[MACE-MPA-0 (machine-learned potential)] CoAlSi (F-43m): bulk elastic modulus = 135 GPa
[DFT (PBEsol)] Y2Ir2Cd (Immm, No. 71): bulk elastic modulus = 119 GPa
[DFT (PBEsol)] W8Al3B (P422): bulk elastic modulus = 261 GPa
[SevenNet-l3i5 (machine-learned potential)] Sr2PdPtGe6 (Amm2, No. 38): bulk elastic modulus = 69 GPa
[DFT (PBEsol)] CaPdAgSi2 (I-4m2, No. 119): bulk elastic modulus = 106 GPa
[SevenNet-l3i5 (machine-learned potential)] Hf4CN3 (Amm2, No. 38): bulk elastic modulus = 240 GPa
[DFT (PBEsol)] VW2 (P-3m1, No. 164): bulk elastic modulus = 283 GPa
[DFT (PBEsol)] ZnCd5S2Te4 (P3m1): bulk elastic modulus = 47 GPa
[Stillinger-Weber (force field)] Zn4S2SeTe (I-42m, No. 121): bulk elastic modulus = 81 GPa
[CAM-B3LYP] ZnHgS2 (I-42d, No. 122): bulk elastic modulus = 70 GPa
[DFT (PBEsol)] V5Mo2 (R-3m): bulk elastic modulus = 219 GPa
[DFT (PBEsol)] VRuIrGa (F-43m, No. 216): bulk elastic modulus = 262 GPa
[PET-MAD-S 1.6 (machine-learned potential)] InB4NP4 (R3m, No. 160): bulk elastic modulus = 154 GPa
[PET-OMAD-S (machine-learned potential)] Zr5MoSi4 (P4/m, No. 83): bulk elastic modulus = 139 GPa
[MACE-MPA-0 (machine-learned potential)] Al4PAsSb2 (Cm, No. 8): bulk elastic modulus = 64 GPa
[DFT-LDA] CdTlAsSe (R3m, No. 160): bulk elastic modulus = 54 GPa
[MACE-MPA-0 (machine-learned potential)] FePtNi2N (P4/mmm, No. 123) (remark: not the ground state): bulk elastic modulus = 189 GPa
[DFT (PBEsol)] Ba2TiTaO6 (P4/mmm, No. 123): bulk elastic modulus = 183 GPa
[MACE-MPA-0 (machine-learned potential)] LaCu2Sn3 (P6/mmm, No. 191): bulk elastic modulus = 66 GPa
[DFT (PBEsol)] CaAuZn3 (I4mm, No. 107): bulk elastic modulus = 71 GPa
[GFN1-xTB (tight binding)] InGa5BAs7 (R3m, No. 160): bulk elastic modulus = 65 GPa
[DFT (PBEsol)] HfIr2B2 (I4/mmm, No. 139): bulk elastic modulus = 290 GPa
[Stillinger-Weber (force field)] Zn5S4Se (I-4): bulk elastic modulus = 79 GPa
[DFT (PBEsol)] CsRbLi2Te2 (P4mm, No. 99): bulk elastic modulus = 18 GPa